DFT results

[r2SCAN, of the electrons alone] cubic CaZrF₆ (Fm-3m, no. 225): refractive index n = 1.378, double refraction = 0.000
[r2SCAN, of the electrons alone] SnCl2 (P21/c): refractive index n = 2.062, double refraction = 0.068
[r2SCAN, of the electrons alone, at long wavelengths] Se8IBr (P1): refractive index n = 2.822, double refraction = 0.696
[r2SCAN, of the electrons alone, at long wavelengths] NaAcO₂ (I4₁/amd, no. 141): refractive index n = 1.869, double refraction = 0.043
[r2SCAN, of the electrons alone, at long wavelengths] Sc4N2S3 (C2/m): refractive index n = 2.633, double refraction = 0.105
[HSE06, of the electrons alone, at long wavelengths] LiSc(CO₃)₂ (R-3, no. 148): refractive index n = 1.698, double refraction = 0.230
[r2SCAN, of the electrons alone, at long wavelengths] CaMg₄ZnP₄ (P3m1, no. 156): refractive index n = 2.834, double refraction = 0.055
[r2SCAN, of the electrons alone, at long wavelengths] Ca2Zr3O8 (Pm): refractive index n = 2.078, double refraction = 0.032